Simulation summary

| Crystal | System | Method | Remark | Result |
|---|---|---|---|---|
| a free-standing (110) film of 4 cation layers cut from non-polar orthorhombic (Pbcn) HfO2 | indexed on a 4.9 × 5.7 × 5.2 Å cell, bare | PBEsol on r²SCAN+rVV10 geometries | not checked against measurements | specific surface energy (mean of both faces) 1.47 J/m²; relative energy with the bulk monoclinic (P21/c) phase set to zero 582.0 meV per cation; bulk energy of the parent phase with respect to monoclinic P21/c bulk 133.1 meV per cation; absolute value of the vacuum-level discontinuity across the film 0.00 eV |
| freestanding (100)-oriented monoclinic ZrO2 (P21/c) thin film with a thickness of 6 cation layers | under -3% biaxial strain, clean surfaces | HSE06 on r²SCAN+rVV10 geometries | not checked against measurements | specific surface energy (mean of both faces, relative to the equally strained crystal) 1.71 J/m²; E − E_bulk(monoclinic P21/c, unstrained) 537.7 meV per cation; E_rel of the parent bulk at equal strain (ref. unstrained bulk m-phase, P21/c) 73.6 meV per cation; absolute value of the vacuum-level discontinuity across the film 0.00 eV |
| freestanding (100)-oriented monoclinic Hf0.5Zr0.5O2 (P21/c) thin film with a thickness of 6 cation layers | Hf and Zr ordered in alternating planes, 1 × (O → 2 F) per face per 27 Å² surface cell | r²SCAN+rVV10 | not checked against measurements | specific surface energy (mean of both faces, relative to the crystal and free HF and H2O at 0 K) 0.56 J/m²; energy with respect to the bulk monoclinic (P21/c) phase and isolated HF and H2O molecules at 0 K 160.6 meV per cation; ΔE per O → 2 F exchange vs. the bare slab (HF in, H2O out, negative if favorable) -2.572 eV; absolute value of the vacuum-level discontinuity across the film 0.11 eV; ionization energy shift with respect to the bare film (referenced to the bulk band edge, average of both faces) 1.21 eV |